Calculated properties

amorphous Al2O3 with 7.2 OH groups/nm², surface Al atom (bonded to 5 O; 1.9 Å below the adsorbate-free surface's top heavy atom) beside intact adsorbed CF2, coverage 0.90 × 10¹⁴ cm⁻²
functional: r2SCAN+rVV10
remark: one small patch, and a learned potential made the glass; the surface is metastable, as it has a lower form; at best metastable, as a reacted form is lower; a bond of the surface opens
shortest Al–O bond length: 1.76 Å
largest bond length d(Al–O): 2.07 Å